Calculated properties

PBEsol+DMFT gives trigonal Co4 Ta1 W1 [P-3m1] a largest lasting moment of a d shell in the paramagnet of 0.297 μB, a largest instantaneous moment of a d shell of 1.494 μB and a mass enhancement of the quasiparticles of 1.352.
PBEsol+DMFT predicts that BaRuSbO6 [P312] has a largest lasting moment of a d shell in the paramagnet of 2.415 μB and a largest instantaneous moment of a d shell of 2.723 μB.
PBEsol+DMFT gives monoclinic Co3 Fe1 Mn1 Ni2 Pt1 [P2/m] a largest lasting moment of a d shell in the paramagnet of 3.526 μB and a largest instantaneous moment of a d shell of 3.695 μB.
PBEsol+DMFT predicts that the (110) surface of MgSc2Mn [P4/mmm] (8.9 Å film) has a largest lasting moment of a d shell in the paramagnet of 2.428 μB and a largest instantaneous moment of a d shell of 2.881 μB.
PBEsol+DMFT gives orthorhombic Cu1 Mn2 Pb3 Sc3 [Amm2] a largest lasting moment of a d shell in the paramagnet of 3.428 μB and a largest instantaneous moment of a d shell of 3.582 μB.
PBEsol+DMFT gives L12 TiPd3 a largest lasting moment of a d shell in the paramagnet of 0.192 μB, a largest instantaneous moment of a d shell of 1.601 μB and a mass enhancement of the quasiparticles of 1.224.
PBEsol+DMFT predicts that a (100)-oriented surface of monoclinic Hf2 N3 Ti1 [P21/m] (5.4 Å thick film) has a largest lasting moment of a d shell in the paramagnet of 0.082 μB, a largest instantaneous moment of a d shell of 1.370 μB and a mass enhancement of the quasiparticles of 1.049.
PBEsol+DMFT gives LiTiSi2O6 [C2/c] a largest lasting moment of a d shell in the paramagnet of 0.940 μB and a largest instantaneous moment of a d shell of 1.325 μB.
PBEsol+DMFT predicts that a (100)-oriented surface of orthorhombic Mo1 Si1 Ta1 [Pnma] (6.8 Å thick film) has a largest lasting moment of a d shell in the paramagnet of 0.207 μB, a largest instantaneous moment of a d shell of 1.786 μB and a mass enhancement of the quasiparticles of 1.075.
PBEsol+DMFT predicts that trigonal Hf1 N4 Nb2 V1 [P3m1] has a largest lasting moment of a d shell in the paramagnet of 0.176 μB, a largest instantaneous moment of a d shell of 1.729 μB and a mass enhancement of the quasiparticles of 1.167.
PBEsol+DMFT predicts that Ag2CrGaF8 [Cmmm] has a largest lasting moment of a d shell in the paramagnet of 2.942 μB and a largest instantaneous moment of a d shell of 3.020 μB.
PBEsol+DMFT gives a (101) film of Fe8N (about 8 Å thick, with Co for the outermost Fe) a largest lasting moment of a d shell in the paramagnet of 2.645 μB and a largest instantaneous moment of a d shell of 2.831 μB.